crystal, symmetry, theory, result
B6 Ni21 Yb2, Fm3̄m, r2SCAN, NN Ni–B separation 2.08 Å; shortest Ni–Ni bond length 2.37 Å; NN Yb–Ni separation 2.52 Å
Ag2 Au1 Sc3, P4/mmm, r2SCAN, NN Sc–Au separation 2.93 Å; NN Sc–Ag separation 2.95 Å
Er1 I6 Tl3, C2, r2SCAN+rVV10, NN Er–I separation 3.00 Å; NN Tl–I separation 3.38 Å
La2 O7 Tc2, Fd3̄m, r2SCAN, NN Tc–O separation 2.04 Å; NN La–O separation 2.28 Å
Be2 F8 In1 K1, C2/m, r2SCAN, NN Be–F separation 1.47 Å; NN In–F separation 2.06 Å; NN K–F separation 2.69 Å
Lu2 O7 Ti2, P2₁, r2SCAN, NN Ti–O separation 1.77 Å; NN Lu–O separation 2.17 Å
Al9 Pt3 Y1, R32, r2SCAN, NN Pt–Al separation 2.41 Å; NN Y–Al separation 3.09 Å
Mn1 O6 Sb2 Se1, C2/c, r2SCAN+U, NN O–Se separation 1.68 Å; NN Sb–O separation 2.01 Å; NN Mn–O separation 2.05 Å